Computed values

Within mBJ, tetragonal ZrO₂ is found to have a theoretical minimum vertical band gap of 5.029 eV. Experiment gives ZrO2 (tetragonal, P42/nmc) a smallest direct gap of 5.87 eV (film, nanostructure, 5 nm layers in Al2O3 nanolaminate, Al2O3 absorption subtracted, optical transmission and reflection).
In4YSc3N8 (P3m1) was studied in HSEsol, where its theoretical minimum vertical band gap equals 1.877 eV.
Within PBEsol+D3, cubic CdRbCl₃ (Pm-3m, no. 221) (with the lattice vectors of CsCdCl₃) is found to have a theoretical minimum vertical band gap of 2.264 eV.
Ge2SnSiO8 (P1) was studied in HSE06@PBE, where its theoretical minimum vertical band gap equals 5.233 eV.